Calculated properties

compound	space group	case	method	result
Pd$_8$Zn$_2$As (palladium zinc arsenide)	Immm, orthorhombic	neutral Pd vacancy (next to 8 Pd and 4 Zn), 33-atom host supercell	HSE12	density of electronic states g(E) within roughly 0.4 eV on either side of the Fermi level 0.237 states/eV per atom
β-Pt$_3$Nb	-	Pt-site Al (site 3 of 4), 1 in every 24 substituted	HSE	density of electronic states g(E) within roughly 0.4 eV on either side of the Fermi level 0.359 states/eV per atom
Ca$_4$Al$_3$Si (calcium aluminum silicide)	Pmm2, orthorhombic	neutral interstitial H, 32-atom host supercell	r²SCAN	density of electronic states g(E) within roughly 0.4 eV on either side of the Fermi level 0.501 states/eV per atom
NbTiCN	C2/m, monoclinic	-	HSE	density of electronic states g(E) within roughly 0.4 eV on either side of the Fermi level 0.298 states/eV per atom
Na$_6$CdGe$_2$ (sodium cadmium germanide)	C2/m, monoclinic	-	r²SCAN	density of electronic states g(E) within roughly 0.4 eV on either side of the Fermi level 0.125 states/eV per atom
1T-TiTe$_2$	-	-	rVV10	density of electronic states g(E) within roughly 0.4 eV on either side of the Fermi level 0.577 states/eV per atom
intermetallic Ir$_3$Ni	Fmmm, orthorhombic	-	optB88-vdW	density of electronic states g(E) within roughly 0.4 eV on either side of the Fermi level 1.216 states/eV per atom
ordered Sn$_{0.1}$Ge$_{0.8}$Si$_{0.1}$	R3m, rhombohedral	Ge-site C (site 4 of 8), 1 in every 24 substituted	HSE	density of electronic states g(E) within roughly 0.4 eV on either side of the Fermi level 0.038 states/eV per atom
intermetallic RuNi$_2$Al$_3$	P-3m1, trigonal	neutral Al vacancy (next to 5 Ni and 3 Ru), 36-atom host supercell	r²SCAN	density of electronic states g(E) within roughly 0.4 eV on either side of the Fermi level 0.472 states/eV per atom
Pd$_2$AgTe$_4$ (palladium silver telluride)	Fd-3m, cubic	Ag-site Bi, 1 in every 8 substituted	r²SCAN	density of electronic states g(E) within roughly 0.4 eV on either side of the Fermi level 0.548 states/eV per atom
Mn6B2Si	Immm	-	GGA-PBEsol	density of electronic states g(E) within roughly 0.4 eV on either side of the Fermi level 1.099 states/eV per atom
Y$_3$Sc$_2$GaSe$_6$ (yttrium scandium gallium selenide)	Cm, monoclinic	-	AM05	density of electronic states g(E) within roughly 0.4 eV on either side of the Fermi level 0.466 states/eV per atom; mixing energy relative to YScSe$_2$ and YGaSe$_2$ in the R3m structure 18.04 meV/atom
Zn3Ga5	R-3m	-	HSE12s	density of electronic states g(E) within roughly 0.4 eV on either side of the Fermi level 0.314 states/eV per atom
AlTa$_4$C$_3$ MAX phase	-	C-site Cl (site 1 of 2), with 16.7% chlorine	HSE	density of electronic states g(E) within roughly 0.4 eV on either side of the Fermi level 0.312 states/eV per atom
TaPt9Cu2	P4/mmm	neutral Cu vacancy, 24-atom cell	r²SCAN	density of electronic states g(E) within roughly 0.4 eV on either side of the Fermi level 0.826 states/eV per atom
Ba2Ag4SnGe3	P-4m2	neutral Ag vacancy (site 3 of 3), 40-atom cell	HSE12s	density of electronic states g(E) within roughly 0.4 eV on either side of the Fermi level 0.435 states/eV per atom